Computed values

| Compound | Space group | Theory | Result |
|---|---|---|---|
| CaInBr3 | Cmcm | r2SCAN+rVV10 | centroid of the Ca-projected phonon DOS 177 cm-1; centroid of the In-projected phonon DOS 46 cm-1; centroid of the Br-projected phonon DOS 86 cm-1 |
| Cd5Te4S | R3m | r2SCAN+rVV10 | centroid of the Cd-projected phonon DOS 96 cm-1; centroid of the Te-projected phonon DOS 109 cm-1; centroid of the S-projected phonon DOS 209 cm-1 |
| Hf3CeO8 | P-1 | r2SCAN | centroid of the Ce-projected phonon DOS 177 cm-1; centroid of the Hf-projected phonon DOS 156 cm-1; centroid of the O-projected phonon DOS 433 cm-1 |
| BaSrMn2O5 | P4/mmm | r2SCAN+U | centroid of the Ba-projected phonon DOS 113 cm-1; centroid of the Sr-projected phonon DOS 159 cm-1; centroid of the Mn-projected phonon DOS 277 cm-1; centroid of the O-projected phonon DOS 380 cm-1 |
| Al2Cs3F9 | P63/mmc | r2SCAN | centroid of the Cs-projected phonon DOS 65 cm-1; centroid of the Al-projected phonon DOS 451 cm-1; centroid of the F-projected phonon DOS 300 cm-1 |
| Ni16Mg6As7 | Fm-3m | r2SCAN | centroid of the Mg-projected phonon DOS 221 cm-1; centroid of the Ni-projected phonon DOS 169 cm-1; centroid of the As-projected phonon DOS 182 cm-1 |
| CuMnTeO6 | P42nm | r2SCAN+U | mean vibrational frequency 381 cm-1; TD derived from the average phonon frequency 730 K; largest gap in the phonon spectrum 27 cm-1; phonon zero-point energy EZP 70.8 meV atom⁻¹; heat capacity per unit mass at constant volume and 298 K 0.489 J/g·K |
| In2CuPS2 | I-4m2 | r2SCAN | mean vibrational frequency 192 cm-1; TD derived from the average phonon frequency 369 K; largest gap in the phonon spectrum 45 cm-1; phonon zero-point energy EZP 35.8 meV atom⁻¹; heat capacity per unit mass at constant volume and 298 K 0.352 J/g·K |